Calculated properties

[HSE06] 4H-SiC (P63mc), S on Si's site, in its lowest form at each charge (remark: the same atoms are lower as another defect; a charge isn't stable at this strain; not checked against measurements): strain-induced shift in formation energy under -2% in-plane biaxial strain on (001), q = +1, EF = E_VBM = 223 meV
[HSE06] rhombohedral perovskite AlLaO3, vacant aluminum site, minimum-energy configuration at every charge state (remark: rough, as the host's stress is far from linear; it may have changed its form; not checked against measurements): strain-induced shift in formation energy under -2% in-plane biaxial strain on (001), q = -3, EF = E_VBM = 205 meV